DFT results

According to HSE06, Al₂NP (P3m1) ((101̄0) biaxial strain, ε = -2.25%) (remark: doubtful: the step to a band edge, which was taken from another method's bands, may not hold here) has a calculated band gap of 0.00 eV.
At the r2SCAN level, GeBiSbTe4 (C2/m) (+2% biaxial strain in the (001) plane, other dimensions held) shows a calculated band gap of 0.00 eV. Measurements on unstrained GeBiSbTe4 (trigonal, R-3m) find a band gap of 0.2 eV.
According to PBE0@PBE, BaSrZr₂O₆ (P4/mmm) ((001) biaxial strain, ε = +0.75%) has a calculated band gap of 5.72 eV.
At the LAK level, AlIn₃As₄ (P4̄3m) (+4.5% [110]/[001] shear strain) shows a calculated band gap of 0.75 eV.
According to HSEsol, CsCd4As3 (P4/mmm) has a calculated band gap of 0.75 eV.
According to r2SCAN0, Na₂H₄NiSe₂O₁₀ (P1̄) has a calculated band gap of 6.07 eV.
According to PBEsol, HfGeSiN4 (Cm) (+2.4% biaxial strain in the (001) plane) has a calculated band gap of 1.28 eV.
At the LDA level, CoFe₂Ni (P4mm) shows a calculated band gap of 0.00 eV.